Calculated properties

hexagonal lanthanum(III) oxide, O-site N adjacent to O-site N (N_O–N_O), charge +2, spin 1, on the O site with 6 La at a mean 2.73 Å and the O site with 4 La at a mean 2.39 Å, about Cs symmetry by r2SCAN on HSE06 geometries -> total spin-up minus spin-down population of the La atoms 0.26 electrons, total spin-up minus spin-down population of the N atoms 1.61 electrons, total spin-up minus spin-down population of the O atoms 0.14 electrons